Calculated properties

Calculations on Ru substituting for Fe in Fe2PtNi (I4/mmm) (1 in 16) with DFT-r2SCAN (remark: doubtful) yield a total magnetization of the cell of 55.27 μB. Calculations on the point defect Cl_F in MgTl2MnF6 (Fm-3m, cubic) (substitution level 1/18) with r2SCAN+rVV10 yield a total magnetization of the cell of 15 μB and a highest spin magnetic moment among all atomic sites of 4.446 μB. With TM, we obtain for Ni substituting for P (site 2 of 2) in CdP2 (Pna21) (1 in 16) (remark: doubtful) a total magnetization of the cell of 0.332 μB and a highest spin magnetic moment among all atomic sites of 0.122 μB. With N12, we obtain for the point defect Nb_Lu in M'-LuTaO4 (substitution level 1/4) a total magnetization of the cell of 2 μB and a highest spin magnetic moment among all atomic sites of 1.188 μB. With WC, we obtain for the point defect Ni_Cr (site 1 of 2) in CaCrF5 (C2/m, monoclinic) (substitution level 1/4) (remark: doubtful) a total magnetization of the cell of 0.320 μB and a highest spin magnetic moment among all atomic sites of 2.567 μB. With DFT-PBEsol, we obtain for the point defect V_Mg^× in MgZn3O4 (I4/mmm, tetragonal) (40-atom host supercell) (remark: doubtful) a total magnetization of the cell of 0.118 μB and a highest spin magnetic moment among all atomic sites of 0.013 μB. With DFT-r2SCAN, we obtain for the point defect Na_Nb in fergusonite YNbO4 (substitution level 1/4) a total magnetization of the cell of 4 μB and a highest spin magnetic moment among all atomic sites of 0.818 μB. Calculations on the point defect Ti_Zr (site 1 of 2) in HfZr4Co5 (P4/mmm, tetragonal) (substitution level 1/16) with DFT-PBEsol (remark: doubtful) yield a total magnetization of the cell of 11.83 μB and a highest spin magnetic moment among all atomic sites of 0.779 μB.